[PBEsol] Hf2Cr3Si (No. 194), Ge_Si center, 25% Ge-doped: electronic density of states near the Fermi level (within about 0.4 eV) = 0.904 states/eV per atom
[MS0] ZrCo3B2 (R-3m): electronic density of states near the Fermi level (within about 0.4 eV) = 0.477 states/eV per atom
[LDA] TiPtS4 (No. 164), Ta_Ti center, 1/4 substitution: electronic density of states near the Fermi level (within about 0.4 eV) = 0.298 states/eV per atom
[HSE06] Ni2ZnAl2 (No. 127), Li_Zn center, 12.5% Li-doped: electronic density of states near the Fermi level (within about 0.4 eV) = 0.190 states/eV per atom
[HSE06] full-Heusler Co2FeAl, In_Fe center, 1/8 substitution: electronic density of states near the Fermi level (within about 0.4 eV) = 0.370 states/eV per atom, DOS spin polarization near EF = -24.52 %, cell spin magnetic moment = 39.41 Bohr magnetons, maximum site-projected spin moment = 3.201 Bohr magnetons
[HSE06] Ta4NbVN6 (No. 174): electronic density of states near the Fermi level (within about 0.4 eV) = 0.101 states/eV per atom
[SCAN+rVV10] VFe4Al3 (No. 123), Pt_Fe center (14-fold site), 1/16 substitution (remark: doubtful): electronic density of states near the Fermi level (within about 0.4 eV) = 0.515 states/eV per atom, DOS spin polarization near EF = -12.55 %, cell spin magnetic moment = 3.674 Bohr magnetons, maximum site-projected spin moment = 1.635 Bohr magnetons
[r2SCAN+rVV10] NbCoAl (No. 62): electronic density of states near the Fermi level (within about 0.4 eV) = 0.715 states/eV per atom
[PBEsol] Cs2TcF6 (No. 164), K_Cs center, 16.7% K-doped: electronic density of states near the Fermi level (within about 0.4 eV) = 0.932 states/eV per atom
[HSE03] TaNb6MoC4 (No. 156): electronic density of states near the Fermi level (within about 0.4 eV) = 0.319 states/eV per atom
[r2SCAN+SOC] YHfGe (No. 129), Zr_Hf center, 1/8 substitution: electronic density of states near the Fermi level (within about 0.4 eV) = 0.691 states/eV per atom
[revTPSS] WC-type NbN (No. 187), Zn_Nb center, 25% Zn-doped: electronic density of states near the Fermi level (within about 0.4 eV) = 0.447 states/eV per atom